Simulation summary

Fe2Li3O5 [C2/m] by r2SCAN+U → D_calc 4.11 g/cm^3, energy above the convex hull of competing phases 8 meV per atom
CeCu2P2 [P-3m1] by mBJ → calculated Eg^dir − Eg (mBJ) 0.12 eV
Cs2BeMnCl6 [Fm-3m] by r2SCAN+rVV10 → heat of formation -1.87 eV per atom
I5K2NORu [Pnma] by HSE06 → calculated band gap 2.22 eV
Bi2O5Ti [Cmc21], temperature: 300 by Boltzmann equation in PET-MAD, on a structure that the potential relaxed and DFT didn't → MLIP-BTE fraction of phonon thermal conductivity arising from intermode tunneling at 300 K 35 %, four-phonon scattering rate normalized to the total rate for heat-carrying phonons at 300 K (BTE with MLP force constants) 18 %, mean free path above which phonons carry half of the heat at 300 K (Boltzmann transport, machine-learned potential) 6.5 nm
Ba2MnZnSb2F2 [P-4m2] by r2SCAN → D_calc 5.75 g/cm^3, energy above the convex hull of competing phases -2 meV per atom, cohesive energy Ec 4.00 eV per atom
Be5Sc [P6/mmm] by r2SCAN → electrical resistivity due to phonon scattering at 300 K in the direction of highest conductivity, calculated with r²SCAN 8.09 micro-ohm cm
Ag2LaSi2 [I4/mmm] by PBEsol → electrical resistivity due to phonon scattering at 300 K along the least resistive direction 12.58 micro-ohm cm, electrical resistivity anisotropy ratio (max/min) 1.02, Ziman resistivity ρe-ph at T = 77 K 1.85 micro-ohm cm, temperature coefficient of the phonon-limited resistivity at 300 K 0.37 % per K, Drude relaxation time at 300 K 19.9 fs, plasma frequency (PBEsol) 4.39 eV